r2SCAN gives C15 Laves phase CeMg2 in Fd-3m an E_form of -0.07 eV per atom.
r2SCAN gives K3SnF7 in Cm an E_form of -2.94 eV per atom.
r2SCAN predicts that Eu2PtSi3 in P6/mmm has an E_form of -0.92 eV per atom.
r2SCAN gives V7Ru5 in Cmmm an E_form of -0.35 eV per atom.
r2SCAN predicts that LaZrO2N in Pnma has an E_form of -3.04 eV per atom.
r2SCAN+U gives FeZr(PO4)3 in Pna21 an E_form of -2.38 eV per atom.
r2SCAN gives C15 TbMn2 in Fd-3m an E_form of -0.09 eV per atom.
r2SCAN+U predicts that RbNaPuCl6 in P-31c has an E_form of -2.13 eV per atom.
r2SCAN predicts that Ti10RhSb5 in I422 has an E_form of -0.60 eV per atom.
r2SCAN gives Na2CuHgF6 in P2_1/c an E_form of -2.22 eV per atom.
r2SCAN predicts that La2RhAu3 in Pmm2 has an E_form of -0.79 eV per atom.
r2SCAN+rVV10 gives Ba6Rh2AsI3 in C2/m an E_form of -1.22 eV per atom.
r2SCAN+rVV10 predicts that C2H2CdClN3 in C2/c has an E_form of -0.20 eV per atom.
r2SCAN+rVV10 predicts that K3Ca2US6 in C2/m has an E_form of -1.95 eV per atom.
r2SCAN predicts that Ca(HF)(AsF6)2 in P2_1/c has an E_form of -2.59 eV per atom.
r2SCAN predicts that MgZr2Pt in P4mm has an E_form of -0.56 eV per atom.
r2SCAN predicts that LaMgCu2 in Pmmn has an E_form of -0.13 eV per atom.
r2SCAN gives ScMoC2 in P6_3/mmc an E_form of -0.46 eV per atom.
r2SCAN predicts that RhPt in I4_1/amd has an E_form of -0.03 eV per atom.
r2SCAN gives LaCo3Si2 in P6/mmm an E_form of -0.47 eV per atom.
r2SCAN+rVV10 gives SrTeSe2 in Pm an E_form of -1.16 eV per atom.
r2SCAN+rVV10 gives Cs3KCd2Cl8 in P-3m1 an E_form of -1.92 eV per atom.
r2SCAN gives La2Ag3In4Ga in P-4m2 an E_form of -0.44 eV per atom.
r2SCAN+rVV10 predicts that CdGa4Bi4S in R3m has an E_form of -0.14 eV per atom.